Relaxed structures from a DFT study of Sc on Si's site at the Si core of the 30° Shockley partial in SiC (F-43m)

They can include metastable forms and reference structures, such as a clean host or a free molecule. Learned potentials proposed many of the starting structures, and made any amorphous part.

The defect in the dipole's cell (C288ScSi287, charge +1), relaxed in r2SCAN:
576
Lattice="16.4965 -15.1155 0.7512 15.6266 15.1155 -0.6638 0 0 12.3218" pbc="T T T"
C 9.605 7.234 -0.276
C 20.32 7.225 -0.165
Si 11.396 7.869 -0.207
Si 22.09 7.859 -0.221
C 11.409 9.781 -0.203
Si 13.27 2.828 -0.087
Si 18.61 2.832 -0.06
C 13.221 4.714 -0.143
C 18.571 4.713 -0.112
Si 15.001 5.34 -0.119
Si 20.336 5.35 -0.15
C 14.985 7.226 -0.136
Si 16.765 7.852 -0.128
C 16.769 9.738 -0.111
Si 13.217 10.376 -0.124
Si 18.547 10.363 -0.125
C 18.569 12.247 -0.078
C 13.263 12.258 -0.059
Si 11.667 0.302 0.045
Si 16.93 0.311 0.044
C 16.851 2.197 -0.043
Si 15.068 12.907 -0.034
C 9.976 -0.362 0.117
C 15.172 -0.319 0.057
C 13.497 -2.834 0.169
Si 9.987 -2.251 0.231
Si 20.611 -2.199 0.197
C 22.509 -5.34 0.321
C 24.291 -2.774 0.338
Si 8.251 -4.815 0.368
Si 24.3 -4.694 0.389
C 8.273 -2.995 0.36
C 6.462 -5.394 0.454
Si 4.707 -2.235 0.545
Si 26.102 -2.156 0.65
C 4.741 -0.339 0.654
Si 3.056 0.319 0.737
C 31.709 -0.315 0.84
Si 29.952 0.323 0.862
C 3.243 2.211 0.909
C 26.155 -0.327 1.038
Si 5.062 2.819 0.972
Si 26.53 2.921 1.144
C 5.1 4.713 1.058
C 26.536 4.791 1.19
Si 6.904 5.316 1.19
Si 8.704 7.871 1.239
C 7.371 -0.503 1.258
C 8.787 2.146 1.318
C 24.744 2.36 1.294
C 10.524 4.704 1.327
Si 22.99 5.395 1.311
C 22.982 7.257 1.305
Si 10.565 2.811 1.386
Si 21.259 2.852 1.439
C 15.902 4.712 1.432
C 21.233 4.731 1.385
Si 12.31 5.34 1.377
Si 17.675 5.341 1.427
C 12.298 7.236 1.35
C 17.656 7.224 1.41
Si 14.09 7.854 1.398
Si 19.431 7.851 1.385
C 14.102 9.743 1.416
C 19.429 9.73 1.399
Si 15.891 10.371 1.437
C 23.045 -0.312 1.538
C 14.18 2.197 1.479
C 19.51 2.204 1.49
Si 15.949 2.827 1.484
C 15.934 12.26 1.494
Si 17.723 12.895 1.489
C 12.525 -0.323 1.624
C 17.834 -0.319 1.603
Si 9.002 0.269 1.572
Si 14.278 0.312 1.591
Si 19.58 0.32 1.586
Si 24.668 0.539 1.642
C 14.416 -12.896 1.686
Si 16.195 -12.268 1.665
C 16.237 -10.377 1.729
Si 18.021 -9.754 1.741
Si 16.214 -4.718 1.742
C 16.166 -2.833 1.695
Si 12.607 -2.208 1.71
Si 17.931 -2.205 1.695
Si 12.692 -9.727 1.78
C 18.031 -7.863 1.766
C 12.689 -7.848 1.8
Si 14.464 -7.226 1.767
Si 19.817 -7.241 1.802
C 14.442 -5.344 1.756
C 19.804 -5.349 1.785
Si 10.886 -4.731 1.819
Si 21.588 -4.719 1.834
C 10.853 -2.851 1.783
C 21.543 -2.828 1.775
Si 7.359 -2.304 1.841
Si 23.315 -2.164 1.799
C 23.413 -7.887 1.919
Si 9.134 -7.241 1.904
C 9.122 -5.377 1.912
C 25.214 -5.331 1.96
Si 5.575 -4.765 2.01
C 5.59 -2.895 2.035
Si 27.02 -4.723 2.091
C 27.062 -2.836 2.149
Si 5.801 0.273 2.111
Si 28.88 -2.212 2.23
C 2.203 -0.326 2.272
Si 0.461 0.319 2.314
C 29.019 -0.315 2.372
Si 27.28 0.339 2.448
C 5.992 2.153 2.503
C 27.378 2.236 2.647
Si 25.659 5.402 2.744
Si 7.818 2.743 2.781
C 7.813 4.663 2.766
C 23.875 4.805 2.84
Si 9.605 5.319 2.84
C 9.605 7.228 2.804
Si 23.889 2.956 2.863
C 13.217 4.711 2.937
Si 20.34 5.352 2.932
C 14.984 7.225 2.944
C 20.323 7.23 2.917
Si 11.401 7.854 2.88
Si 22.094 7.866 2.864
C 11.418 9.749 2.89
C 11.482 2.185 2.969
C 16.856 2.199 3.04
C 22.163 2.227 2.977
Si 13.263 2.822 2.995
Si 18.615 2.833 3.023
C 18.574 4.716 2.97
Si 14.999 5.338 2.962
Si 16.766 7.853 2.952
C 16.775 9.741 2.969
Si 13.215 10.373 2.955
Si 18.557 10.367 2.955
C 13.259 12.266 3.017
C 18.601 12.257 3.002
Si 15.06 12.899 3.045
C 15.191 -0.319 3.14
Si 11.584 0.304 3.137
Si 16.941 0.313 3.129
Si 22.212 0.335 3.091
C 17.07 -12.901 3.195
Si 13.535 -12.261 3.242
Si 18.863 -12.274 3.208
C 13.508 -2.838 3.25
Si 15.267 -2.204 3.223
C 9.791 -0.342 3.218
C 20.479 -0.311 3.152
C 13.568 -10.372 3.302
C 18.909 -10.382 3.282
Si 20.703 -9.764 3.338
Si 15.349 -9.746 3.278
C 15.353 -7.858 3.302
Si 17.134 -7.234 3.302
C 11.783 -5.353 3.344
C 17.116 -5.346 3.291
Si 13.549 -4.72 3.297
Si 18.895 -4.722 3.308
C 18.847 -2.833 3.258
Si 9.943 -2.218 3.316
Si 20.618 -2.199 3.277
C 10.028 -7.855 3.42
C 20.72 -7.866 3.356
Si 11.801 -7.229 3.353
Si 22.514 -7.243 3.431
C 22.517 -5.331 3.399
C 24.323 -2.746 3.408
C 6.455 -5.377 3.538
Si 8.216 -4.734 3.456
Si 24.312 -4.681 3.463
C 8.179 -2.818 3.453
Si 4.769 -2.244 3.621
Si 26.176 -2.178 3.683
C 4.953 -0.351 3.712
Si 3.155 0.302 3.8
C 31.662 -0.321 3.907
Si 29.918 0.322 3.947
C 26.417 -0.306 3.991
Si 24.765 0.537 3.997
C 3.266 2.198 3.983
Si 5.077 2.808 4.045
C 5.105 4.708 4.13
Si 26.546 2.915 4.223
C 26.552 4.778 4.258
Si 6.906 5.315 4.266
Si 8.705 7.868 4.317
C 8.752 2.126 4.417
C 24.79 2.347 4.384
C 10.516 4.693 4.41
Si 22.994 5.386 4.398
C 12.299 7.223 4.436
C 22.983 7.251 4.391
Si 10.551 2.796 4.473
Si 21.268 2.85 4.515
C 15.902 4.712 4.512
C 21.235 4.729 4.468
Si 12.308 5.33 4.46
Si 17.674 5.341 4.506
C 17.655 7.223 4.49
Si 19.429 7.85 4.466
Si 14.089 7.851 4.478
C 14.102 9.742 4.496
C 19.427 9.727 4.483
Si 15.891 10.37 4.517
C 14.181 2.198 4.557
C 19.517 2.205 4.573
Si 15.949 2.828 4.563
C 15.933 12.26 4.569
Si 17.724 12.895 4.56
Si 16.188 -12.267 4.743
C 12.531 -0.326 4.672
C 17.843 -0.317 4.691
C 23.2 -0.275 4.654
Si 14.281 0.312 4.653
Si 19.595 0.321 4.673
C 14.401 -12.899 4.762
C 16.231 -10.378 4.809
Si 18.018 -9.751 4.821
C 18.03 -7.86 4.846
Si 14.465 -7.227 4.848
C 14.443 -5.344 4.838
Si 16.216 -4.718 4.824
C 10.854 -2.856 4.838
C 16.169 -2.832 4.778
Si 12.607 -2.211 4.777
Si 17.935 -2.204 4.776
Si 8.93 0.261 4.824
Si 12.698 -9.728 4.86
C 12.691 -7.851 4.882
Si 19.818 -7.237 4.882
C 19.811 -5.343 4.865
Si 10.886 -4.735 4.886
Si 21.598 -4.71 4.911
C 21.569 -2.813 4.851
Si 23.358 -2.151 4.879
C 23.414 -7.888 4.997
Si 9.134 -7.245 4.966
C 9.123 -5.381 4.96
C 25.214 -5.331 5.038
Si 5.572 -4.77 5.103
C 5.578 -2.904 5.148
Si 7.337 -2.297 5.102
Si 27.022 -4.735 5.169
C 27.063 -2.842 5.226
Si 28.883 -2.212 5.317
C 2.204 -0.324 5.313
Si 0.453 0.316 5.366
Si 5.727 0.29 5.363
C 29.026 -0.316 5.477
Si 27.293 0.35 5.502
C 5.96 2.177 5.601
C 7.344 -0.491 5.681
C 27.394 2.235 5.725
C 7.807 4.671 5.848
Si 25.662 5.39 5.819
Si 7.798 2.757 5.871
Si 23.909 2.89 5.936
C 23.891 4.759 5.924
Si 9.603 5.319 5.921
C 9.604 7.227 5.884
Si 22.09 7.858 5.944
C 11.499 2.187 6.048
C 13.22 4.714 6.02
C 18.57 4.714 6.05
Si 15 5.339 6.042
Si 20.336 5.35 6.01
C 14.984 7.225 6.025
C 20.319 7.225 5.997
Si 11.401 7.85 5.961
Si 16.764 7.852 6.032
C 11.417 9.745 5.97
C 16.769 9.737 6.05
Si 13.216 10.368 6.037
Si 18.547 10.362 6.035
C 16.852 2.198 6.119
C 22.172 2.226 6.059
Si 13.269 2.828 6.074
Si 18.612 2.833 6.099
C 18.57 12.246 6.082
C 13.26 12.263 6.101
Si 15.068 12.897 6.128
C 15.174 -0.318 6.22
C 20.531 -0.308 6.228
Si 11.666 0.302 6.206
Si 16.933 0.313 6.207
Si 22.278 0.353 6.159
C 17.067 -12.904 6.266
Si 13.544 -12.258 6.326
Si 18.865 -12.276 6.281
C 13.498 -2.834 6.33
C 18.856 -2.83 6.336
Si 15.261 -2.203 6.303
C 9.975 -0.362 6.278
C 13.572 -10.372 6.384
C 18.907 -10.385 6.356
Si 20.704 -9.77 6.414
Si 15.352 -9.745 6.36
C 15.355 -7.859 6.383
C 20.719 -7.87 6.435
Si 11.798 -7.229 6.432
Si 17.135 -7.234 6.383
C 11.774 -5.35 6.425
C 17.119 -5.345 6.371
Si 13.544 -4.719 6.377
Si 18.898 -4.72 6.387
Si 9.987 -2.251 6.392
Si 20.63 -2.198 6.35
C 10.022 -7.854 6.497
Si 22.512 -7.249 6.511
C 22.514 -5.336 6.479
Si 8.25 -4.814 6.53
Si 24.308 -4.695 6.543
C 8.272 -2.995 6.523
C 24.318 -2.762 6.494
C 6.462 -5.395 6.618
Si 4.708 -2.235 6.704
Si 26.162 -2.204 6.739
C 4.742 -0.339 6.812
Si 3.058 0.319 6.893
C 26.36 -0.304 6.961
C 31.685 -0.322 6.99
Si 29.937 0.319 7.029
C 3.242 2.21 7.068
Si 5.062 2.818 7.132
C 5.098 4.711 7.218
Si 26.553 2.899 7.302
C 26.548 4.761 7.336
Si 6.903 5.313 7.35
C 7.37 -0.502 7.419
Si 8.702 7.862 7.397
C 8.786 2.145 7.479
C 24.792 2.267 7.486
Si 10.565 2.81 7.547
C 10.523 4.703 7.49
C 21.234 4.728 7.545
Si 12.31 5.337 7.542
Si 22.994 5.381 7.467
C 12.299 7.232 7.521
C 22.984 7.246 7.468
Si 19.429 7.852 7.545
Si 24.845 0.44 7.636
C 14.178 2.197 7.639
C 19.515 2.203 7.647
Si 15.947 2.828 7.644
Si 21.261 2.853 7.588
C 15.901 4.712 7.593
Si 17.673 5.342 7.586
C 17.655 7.224 7.57
Si 14.09 7.852 7.56
C 14.103 9.741 7.578
C 19.428 9.731 7.559
Si 15.892 10.369 7.599
Si 17.725 12.895 7.647
Si 9.002 0.269 7.733
Si 19.599 0.32 7.737
C 15.936 12.258 7.653
C 14.408 -12.902 7.846
Si 16.196 -12.27 7.825
C 12.523 -0.324 7.785
C 17.848 -0.318 7.761
C 23.186 -0.3 7.767
Si 14.276 0.312 7.751
C 16.232 -10.38 7.889
Si 18.02 -9.755 7.902
Si 12.699 -9.734 7.941
C 18.029 -7.864 7.926
Si 14.464 -7.229 7.927
C 14.443 -5.346 7.916
C 19.805 -5.348 7.945
Si 16.216 -4.719 7.902
C 10.853 -2.852 7.944
C 16.17 -2.833 7.854
C 21.554 -2.825 7.93
Si 12.606 -2.209 7.87
Si 17.937 -2.205 7.853
C 12.689 -7.856 7.96
Si 19.816 -7.243 7.962
Si 10.885 -4.733 7.979
Si 21.589 -4.724 7.991
Si 7.358 -2.303 8.002
Si 23.333 -2.197 7.968
C 23.41 -7.892 8.08
Si 9.134 -7.245 8.062
C 9.122 -5.38 8.072
C 25.207 -5.341 8.12
Si 5.574 -4.764 8.171
Si 27.015 -4.741 8.243
C 5.589 -2.893 8.196
C 27.043 -2.849 8.289
Si 5.801 0.273 8.271
Si 28.873 -2.228 8.399
C 2.206 -0.327 8.422
Si 0.468 0.32 8.464
Si 27.311 0.359 8.524
C 29.014 -0.329 8.56
C 5.992 2.153 8.663
C 27.399 2.229 8.816
Si 7.818 2.743 8.941
C 7.813 4.664 8.927
Si 25.664 5.391 8.897
Si 23.878 2.924 9.014
C 23.886 4.771 8.994
Si 9.605 5.32 9.002
C 9.605 7.231 8.966
Si 11.397 7.862 9.046
Si 22.091 7.867 9.02
C 11.482 2.185 9.131
C 22.155 2.226 9.136
C 13.217 4.711 9.101
C 18.571 4.715 9.128
Si 14.999 5.338 9.123
Si 20.336 5.353 9.089
C 14.985 7.226 9.106
C 20.321 7.23 9.076
Si 16.766 7.854 9.114
C 16.775 9.742 9.131
C 11.41 9.77 9.055
Si 13.217 10.371 9.116
Si 18.557 10.368 9.116
Si 22.211 0.352 9.246
C 16.853 2.198 9.196
Si 13.263 2.822 9.157
Si 18.611 2.834 9.178
C 13.261 12.256 9.173
C 18.601 12.259 9.162
Si 15.065 12.903 9.203
C 15.189 -0.32 9.296
C 20.496 -0.317 9.306
Si 11.583 0.303 9.298
Si 16.939 0.313 9.282
C 17.069 -12.9 9.352
Si 13.556 -12.257 9.414
Si 18.863 -12.275 9.367
C 18.907 -10.385 9.442
Si 15.352 -9.745 9.442
C 13.508 -2.839 9.409
C 18.849 -2.834 9.417
Si 15.267 -2.205 9.382
Si 20.62 -2.207 9.436
C 9.79 -0.343 9.379
C 13.57 -10.372 9.465
Si 20.701 -9.769 9.499
C 15.353 -7.858 9.464
C 20.714 -7.873 9.517
Si 11.801 -7.233 9.512
Si 17.134 -7.235 9.464
C 11.782 -5.357 9.503
C 17.116 -5.346 9.451
Si 13.549 -4.722 9.457
Si 18.894 -4.724 9.469
Si 9.942 -2.219 9.476
C 10.028 -7.866 9.572
Si 22.505 -7.256 9.592
C 22.499 -5.352 9.561
Si 8.216 -4.734 9.615
Si 24.286 -4.721 9.626
C 8.178 -2.818 9.613
C 24.261 -2.814 9.572
C 6.454 -5.376 9.697
Si 26.056 -2.22 9.746
C 25.963 -0.325 9.655
Si 4.769 -2.243 9.782
C 4.954 -0.35 9.871
C 31.695 -0.318 10.049
Si 3.155 0.303 9.959
Si 29.959 0.325 10.124
C 3.266 2.198 10.143
Si 5.077 2.808 10.206
C 5.106 4.708 10.291
Si 26.563 2.924 10.412
C 26.542 4.784 10.411
Si 6.907 5.316 10.427
Si 24.668 0.529 10.515
Si 22.989 5.389 10.55
C 22.982 7.251 10.541
Si 8.707 7.873 10.48
C 8.752 2.127 10.578
C 24.77 2.323 10.554
Si 10.551 2.797 10.635
C 10.517 4.695 10.572
C 21.23 4.73 10.623
Si 12.307 5.334 10.622
C 12.298 7.231 10.597
Si 14.09 7.853 10.64
Si 19.429 7.85 10.626
C 19.426 9.728 10.643
C 14.181 2.197 10.717
C 19.505 2.203 10.726
Si 15.949 2.827 10.723
Si 21.25 2.855 10.678
C 15.902 4.711 10.673
Si 17.674 5.341 10.666
C 17.655 7.223 10.651
C 14.102 9.743 10.657
Si 15.891 10.372 10.678
C 15.933 12.264 10.729
Si 17.724 12.897 10.721
C 12.531 -0.327 10.832
C 17.832 -0.32 10.839
C 23.125 -0.3 10.847
Si 14.28 0.31 10.812
Si 19.575 0.32 10.825
C 14.41 -12.893 10.931
Si 16.193 -12.264 10.908
C 16.166 -2.834 10.937
Si 12.606 -2.211 10.937
Si 17.931 -2.206 10.936
C 16.234 -10.375 10.971
Si 18.019 -9.751 10.983
Si 12.7 -9.727 11.028
C 12.689 -7.85 11.042
C 18.029 -7.861 11.007
Si 14.465 -7.227 11.01
Si 19.815 -7.242 11.044
C 14.442 -5.344 10.999
C 19.803 -5.348 11.027
Si 10.886 -4.736 11.046
Si 16.214 -4.719 10.985
C 10.854 -2.857 10.998
C 21.549 -2.824 11.018
Si 8.93 0.262 10.985
Si 9.134 -7.247 11.122
C 9.123 -5.383 11.117
Si 21.587 -4.724 11.076
Si 23.33 -2.196 11.062
C 23.414 -7.886 11.159
C 25.21 -5.321 11.201
Si 5.572 -4.769 11.263
Si 27.007 -4.676 11.321
C 5.577 -2.902 11.309
Si 7.336 -2.297 11.263
C 27.018 -2.699 11.363
Si 28.918 -2.191 11.475
C 2.212 -0.323 11.473
Si 0.463 0.317 11.529
Si 5.725 0.29 11.525
C 29.184 -0.363 11.627
Sc 27.189 0.255 11.581
C 7.343 -0.49 11.843
C 5.96 2.178 11.762
C 27.402 2.358 11.925
Si 7.799 2.759 12.033
C 7.808 4.673 12.009
Si 25.657 5.399 11.988
Si 23.866 2.931 12.118
C 23.875 4.786 12.07
Si 9.604 5.324 12.083
C 11.5 2.187 12.209
C 22.142 2.226 12.211
Si 22.19 0.346 12.343
C 17.072 -12.902 12.429
Si 18.867 -12.276 12.443
C 20.466 -0.311 12.376
Si 13.538 -12.24 12.504
C 13.586 -10.351 12.547
C 18.91 -10.384 12.517
Si 15.356 -9.736 12.523
C 15.359 -7.851 12.545
Si 17.136 -7.231 12.545
C 17.117 -5.345 12.533
Si 13.544 -4.718 12.538
C 18.844 -2.834 12.498
Si 15.26 -2.204 12.464
Si 20.705 -9.77 12.576
C 20.719 -7.872 12.596
Si 11.797 -7.226 12.595
C 11.774 -5.348 12.585
Si 18.893 -4.722 12.551
C 10.02 -7.848 12.656
Si 22.511 -7.249 12.673
